Simulation summary

thermal ALD of HfSi on Si-terminated HfSi(210) (axes b < c < a) from Hf(CH3O)(MeCp)2(CH3), then SiCl4, then H2, doses: 10 Pa for 2 s then 100 Pa for 10 s then 100 Pa for 10 s, with 5 s purges by a mean-field microkinetic model on RPBE//rev-vdW-DF2 (worse than guessing on published processes) (remark: this model missed its lab check; the model has no sink for the precursor's carbon, so any that stays limits growth; some by-products' volatility is assumed; no growth of HfSi; that may be false, as this functional puts deposition too far uphill) -> net Hf GPC at 400 °C 0.00 atoms/nm², net Si GPC at 400 °C 0.00 atoms/nm²